compound  symmetry  case  functional  remark  result
Mg4Pt2PdAg  R-3m, rhombohedral  -  PET-OMat-S (machine-learned potential)  -  average volume per atom 17 Å³/atom
Cs2NaLaBr4Cl2  I4/mmm  -  SevenNet-l3i5+D3(BJ) (machine-learned potential)  -  average volume per atom 37 Å³/atom
SrCuIn3  I4mm, tetragonal  barium-for-strontium substitution, 1 of 5 replaced  BEEF-vdW  -  substitution energy -0.2 eV
Mg2Y3In  P-3m1, trigonal  cadmium-for-indium substitution, 25% Cd doping  r2SCAN  -  cell parameter a 5.347 angstrom; lattice parameter c 6.560 angstrom; mean dopant–neighbour distance over the 8 closest atoms 3.258 angstrom; atomic volume change ΔΩ/Ω0 0.078 %
Ta2Se  P4/nmm, tetragonal  silver-for-tantalum substitution (13-fold site), 1 of 16 replaced  r²SCAN+rVV10+SOC  -  DOS within ~0.4 eV of EF 0.441 states/eV per atom
WPtNi2  I-4m2, tetragonal  (100) slab, 5.5 Å thick film  HSE06  -  DOS within ~0.2 eV of EF 0.626 states/eV per atom
Sr2NiCuSb2  P-6m2  Fe substituting for Ni, 1 in 4  vdW-DF2  -  spin polarization near the Fermi level -4.68 %; total magnetic moment per cell 2.653 μ_B; largest atomic spin magnetic moment 2.767 μ_B
In4AlP2As3  Imm2, orthorhombic  neutral arsenic antisite on the indium site (site 3 of 4), supercell of 30 atoms  LDA  -  computed widest gap in the density of states around EF 0.343 eV; computed E_LUMO − E_HOMO 0.343 eV
IrGaAl4  I41/amd, tetragonal  -  HSE06  doubtful: it includes the strain energy of another functional's geometry  E_f -0.5 eV/atom
Sc5GeTe4  I4/m  (100) surface, 4.6 Å film  HSE03  -  DOS within ~0.2 eV of EF 0.478 states/eV per atom
YRh2As2  P4/nmm, tetragonal  (100) slab, 8.3 Å thick film  PBEsol  -  surface formation energy 1.2 J/m²
ordered SnS0.5Se1.5  R-3m, rhombohedral  -  r²SCAN+D3(BJ)  -  E_f -0.5 eV/atom
Mg3Zn2Sn  P4/mmm, tetragonal  (110) slab, 11.7 Å thick film  LDA  doubtful: it includes the strain energy of another functional's geometry  surface formation energy 0.8 J/m²
Pb2HgF6  Immm, orthorhombic  (100) slab, 8.2 Å thick film  r2SCAN  -  ionization potential 6.7 eV
MgRuIrGe  F-43m, cubic  (110) slab, 4.3 Å thick film  WC  -  DOS within ~0.2 eV of EF 1.437 states/eV per atom
Ge2Bi2S2Te3  R3m, rhombohedral  neutral vacancy on the tellurium sublattice (next to 6 Bi), supercell of 36 atoms  HSE06  -  computed E_LUMO − E_HOMO 0.000 eV; total magnetic moment per cell 0.000 μ_B; largest atomic spin magnetic moment 0.067 μ_B
TiV2MoO10  P4, tetragonal  neutral vacancy on the vanadium sublattice, supercell of 28 atoms  r²SCAN+rVV10  -  total magnetic moment per cell 1 μ_B
ordered Ta5Ge2.5Si0.5  F222, orthorhombic  tungsten-for-tantalum substitution (4-fold site), 1 of 20 replaced  MACE-MPA-0 (machine-learned potential)  -  substitution energy 0.3 eV
Ba4Cu3O6Se  Im-3m, cubic  neutral vacancy on the oxygen sublattice, 28-atom host supercell, chemical potentials taken from the elemental phases  LDA  -  defect formation energy 3.0 eV
BaIr2BAs  I4mm, tetragonal  (100) slab, 7.9 Å thick film  r²SCAN+SOC  -  workfunction 3.8 eV
platinum(IV) sulfide  Fd-3m, cubic  (001) slab, 7.5 Å thick film  HISS+SOC  -  computed minimum direct band gap 1.036 eV
CaNi4Ga8  C2/m, monoclinic  aluminum-for-nickel substitution, 1 of 8 replaced  r²SCAN+rVV10  doubtful: it includes the strain energy of another functional's geometry  substitution energy 1.0 eV
NbNiGe  Pnma, orthorhombic  (100) slab, 6.2 Å thick film  optB86b-vdW  -  DOS within ~0.2 eV of EF 1.171 states/eV per atom
HfAu2Zn  -  thin film exposing the (110) face, roughly 9 angstroms thick  PBEsol  -  computed VBM–CBM gap 0.0 eV